Q: What does r²SCAN give for ordered Si0.5Ge0.5(100) (Iba2) (13.5-Å-thick slab passivated with hydrogen) (remark: doubtful: it includes the strain energy of another functional's geometry)?
A: The E_surf with the bulk solid and H2 molecules as reference states is 0.146 J/m².

Task: estimate the GGA-PBEsol result for the neutral Pt self-interstitial (Pt_i) in PtBaSi3 (I4mm) (25 atoms per supercell, pure elements as reference).
Answer: ΔEf 1.11 eV

Task: estimate the optB86b-vdW result for a neutral Ti vacancy in TiTaC2 (R-3m) (32-atom cell).
Answer: DOS within ~0.4 eV of EF 0.260 states/eV per atom

Q: What does SCAN give for BiP(11-20) (R3m) (film thickness 8.1 Å) (remark: doubtful: it includes the strain energy of another functional's geometry)?
A: The γ_surf is 0.41 J/m².

Q: What does PET-MAD-S 1.6 (machine-learned potential) give for ordered SnS0.5Se0.5(11-20) (R-3m) (film thickness 8.4 Å)?
A: The γ_surf is 0.12 J/m².

Task: estimate the GGA-PBE result for a neutral vacant Sn site (Va_Sn) in SnO2 (I-42d) (24-site supercell).
Answer: total magnetization of the cell 3.999 μ_B and maximum spin magnetic moment on a single atom 0.810 μ_B

Q: What does GGA-PBEsol give for a (11-20) thin film of WZrC2 (roughly 9 angstroms thick, using the ordered phase's crystallographic axes, outermost tungsten atoms replaced by niobium)?
A: The DOS within ~0.2 eV of EF is 0.513 states/eV per atom.

Task: estimate the PW91 result for a neutral Cu-on-Te antisite (Cu_Te) in BiCuOTe (P4/nmm) (32 atoms per supercell, pure elements as reference) (remark: doubtful: it includes the strain energy of another functional's geometry).
Answer: ΔEf 1.96 eV

Q: What does HSE06@PBE give for HfO2 (P-3m1)?
A: The computed band gap is 6.30 eV.
Experiment gives HfO2 (phase not stated) a band gap of 6.07 eV.

Task: estimate the AM05 result for a neutral H interstitial in rutile CrO2 (P42/mnm) (24-atom cell, Cr-rich) (remark: doubtful: it includes the strain energy of another functional's geometry).
Answer: ΔEf -0.78 eV

Task: estimate the r²SCAN result for VWO4 (P-6m2).
Answer: DOS within ~0.4 eV of EF 0.171 states/eV per atom, DOS spin polarization near EF -42.37 % and maximum spin magnetic moment on a single atom 0.626 μ_B

Task: estimate the optB86b-vdW result for substitutional Zn on the Li site (Zn_Li) (next to 4 Li, 1 Na and 3 Sc) in ScLi6Na (R-3m) (1/24 substitution).
Answer: DOS within ~0.4 eV of EF 0.767 states/eV per atom